Calculated properties

α-ZrSi [Pnma, #62] was studied in r2SCAN meta-GGA, where its phonon-limited resistivity at 300 K along the most conductive direction (r2SCAN, with any spin-orbit correction) equals 19.11 μΩ cm.

GaSc₄S₃ [Cmmm, #65] (spin-orbit: if heavy) was studied in r2SCAN meta-GGA, where its phonon-limited resistivity at 300 K along the most conductive direction (r2SCAN, with any spin-orbit correction) equals 26.32 μΩ cm, its r2SCAN electrical resistivity anisotropy ratio (max/min, including any SOC correction) equals 1.41, its phonon contribution to the resistivity at 77 K from Ziman's formula with the r2SCAN functional and any spin-orbit coupling (SOC) correction equals 3.48 μΩ cm, its relative increase in electron-phonon resistivity with temperature at 300 K in r²SCAN (spin-orbit correction included, if any) equals 0.385 % per K, its τ_Drude(300 K) equals 11.0 fs and its r2SCAN plasma frequency equals 3.76 eV.

Cu₂Y₂Ge₃ [Cmcm, #63] (spin-orbit: if heavy) was studied in r2SCAN meta-GGA, where its phonon-limited resistivity at 300 K along the most conductive direction (r2SCAN, with any spin-orbit correction) equals 45.99 μΩ cm, its r2SCAN electrical resistivity anisotropy ratio (max/min, including any SOC correction) equals 2.06, its phonon contribution to the resistivity at 77 K from Ziman's formula with the r2SCAN functional and any spin-orbit coupling (SOC) correction equals 10.56 μΩ cm, its relative increase in electron-phonon resistivity with temperature at 300 K in r²SCAN (spin-orbit correction included, if any) equals 0.353 % per K, its electron transport relaxation time τ_tr at 300 K (Drude model, r2SCAN, incl. any SOC correction) equals 7.8 fs and its r2SCAN plasma frequency equals 3.30 eV.

Within r2SCAN meta-GGA, Ti₈C₃N₄ [C2/m, #12] is found to have a phonon-limited resistivity at 300 K along the most conductive direction (r2SCAN, with any spin-orbit correction) of 19.70 μΩ cm.

NiY₄S₃ [P2/c, #13] was studied in r2SCAN meta-GGA, where its phonon-limited resistivity at 300 K along the most conductive direction (r2SCAN, with any spin-orbit correction) equals 74.78 μΩ cm.

Within r2SCAN meta-GGA, Zr5N6 [C2/m] is found to have a phonon-limited resistivity at 300 K along the most conductive direction (r2SCAN, with any spin-orbit correction) of 36.93 μΩ cm.

InTi₂N MAX phase was studied in r2SCAN meta-GGA, where its phonon-limited resistivity at 300 K along the most conductive direction (r2SCAN, with any spin-orbit correction) equals 32.80 μΩ cm.

RuMg₂Si₂ [C2/m, #12] was studied in r2SCAN meta-GGA, where its phonon-limited resistivity at 300 K along the most conductive direction (r2SCAN, with any spin-orbit correction) equals 23.45 μΩ cm.

Within r2SCAN meta-GGA, Rh₂TcTi₃ [P-3m1, #164] (spin-orbit: if heavy) is found to have a phonon-limited resistivity at 300 K along the most conductive direction (r2SCAN, with any spin-orbit correction) of 23.18 μΩ cm, a r2SCAN electrical resistivity anisotropy ratio (max/min, including any SOC correction) of 1.18, a phonon contribution to the resistivity at 77 K from Ziman's formula with the r2SCAN functional and any spin-orbit coupling (SOC) correction of 3.28 μΩ cm, a relative increase in electron-phonon resistivity with temperature at 300 K in r²SCAN (spin-orbit correction included, if any) of 0.374 % per K, an electron transport relaxation time τ_tr at 300 K (Drude model, r2SCAN, incl. any SOC correction) of 12.0 fs and a plasma energy ħω_p calculated with r2SCAN, including any SOC shift of 3.97 eV.

GaPd₂Y [Pnma, #62] was studied in r2SCAN meta-GGA, where its phonon-limited resistivity at 300 K along the most conductive direction (r2SCAN, with any spin-orbit correction) equals 30.37 μΩ cm.

Within r2SCAN meta-GGA, Zr₂YN₃ [I4/mmm, #139] is found to have a phonon-limited resistivity at 300 K along the most conductive direction (r2SCAN, with any spin-orbit correction) of 21.05 μΩ cm.

Within r2SCAN meta-GGA, Ru₄Mg₄Y₅ [I4/mmm, #139] (spin-orbit: if heavy) is found to have a phonon-limited resistivity at 300 K along the most conductive direction (r2SCAN, with any spin-orbit correction) of 8.96 μΩ cm, a r2SCAN electrical resistivity anisotropy ratio (max/min, including any SOC correction) of 1.61, a phonon contribution to the resistivity at 77 K from Ziman's formula with the r2SCAN functional and any spin-orbit coupling (SOC) correction of 1.71 μΩ cm, a relative temperature coefficient of the electron-phonon resistivity, d(ln ρ)/dT, at 300 K of 0.358 % per K, an electron transport relaxation time τ_tr at 300 K (Drude model, r2SCAN, incl. any SOC correction) of 19.0 fs and a plasma energy ħω_p calculated with r2SCAN, including any SOC shift of 5.01 eV.

ZrMoGe [Pnma] was studied in r2SCAN meta-GGA, where its phonon-limited resistivity at 300 K along the most conductive direction (r2SCAN, with any spin-orbit correction) equals 32.29 μΩ cm.

Within r2SCAN meta-GGA, ZrGe2 [Cmcm] is found to have a phonon-limited resistivity at 300 K along the most conductive direction (r2SCAN, with any spin-orbit correction) of 19.96 μΩ cm.

Within r2SCAN meta-GGA, Sc₆S₅ [C2/m, #12] is found to have a phonon-limited resistivity at 300 K along the most conductive direction (r2SCAN, with any spin-orbit correction) of 61.50 μΩ cm.

CdMgY [P-62m, #189] was studied in r2SCAN meta-GGA, where its phonon-limited resistivity at 300 K along the most conductive direction (r2SCAN, with any spin-orbit correction) equals 31.20 μΩ cm.

Within r2SCAN meta-GGA, Sc3SeS2 [P63mc] (spin-orbit: if heavy) is found to have a phonon-limited resistivity at 300 K along the most conductive direction (r2SCAN, with any spin-orbit correction) of 46.83 μΩ cm, a r2SCAN electrical resistivity anisotropy ratio (max/min, including any SOC correction) of 1.16, a phonon contribution to the resistivity at 77 K from Ziman's formula with the r2SCAN functional and any spin-orbit coupling (SOC) correction of 7.01 μΩ cm, a relative increase in electron-phonon resistivity with temperature at 300 K in r²SCAN (spin-orbit correction included, if any) of 0.372 % per K, an electron transport relaxation time τ_tr at 300 K (Drude model, r2SCAN, incl. any SOC correction) of 6.8 fs and a plasma energy ħω_p calculated with r2SCAN, including any SOC shift of 3.74 eV.

orthorhombic NbCaO₃ was studied in r2SCAN meta-GGA, where its phonon-limited resistivity at 300 K along the most conductive direction (r2SCAN, with any spin-orbit correction) equals 20.37 μΩ cm.

Within r2SCAN meta-GGA, EuGe2-type CaSi₂ [P-3m1, #164] is found to have a phonon-limited resistivity at 300 K along the most conductive direction (r2SCAN, with any spin-orbit correction) of 20.42 μΩ cm.

CuRh₂Zr [Fm-3m, #225] (spin-orbit: if heavy) was studied in r2SCAN meta-GGA, where its phonon-limited resistivity at 300 K along the most conductive direction (r2SCAN, with any spin-orbit correction) equals 36.52 μΩ cm, its r2SCAN electrical resistivity anisotropy ratio (max/min, including any SOC correction) equals 1.00, its Ziman resistivity ρ_e-ph at T = 77 K equals 6.97 μΩ cm, its relative increase in electron-phonon resistivity with temperature at 300 K in r²SCAN (spin-orbit correction included, if any) equals 0.350 % per K, its electron transport relaxation time τ_tr at 300 K (Drude model, r2SCAN, incl. any SOC correction) equals 6.9 fs and its plasma energy ħω_p calculated with r2SCAN, including any SOC shift equals 4.42 eV.

Y₆As₅ [C2/m, #12] was studied in r2SCAN meta-GGA, where its phonon-limited resistivity at 300 K along the most conductive direction (r2SCAN, with any spin-orbit correction) equals 25.02 μΩ cm.

GaNi₃Er₄ [Pmm2, #25] was studied in r2SCAN meta-GGA, where its phonon-limited resistivity at 300 K along the most conductive direction (r2SCAN, with any spin-orbit correction) equals 36.13 μΩ cm.

Within r2SCAN meta-GGA, Ga₄La₃Ge₄ [P2/m, #10] is found to have a phonon-limited resistivity at 300 K along the most conductive direction (r2SCAN, with any spin-orbit correction) of 28.50 μΩ cm.

Cu₇Ni [Fm-3m, #225] was studied in r2SCAN meta-GGA, where its phonon-limited resistivity at 300 K along the most conductive direction (r2SCAN, with any spin-orbit correction) equals 2.78 μΩ cm.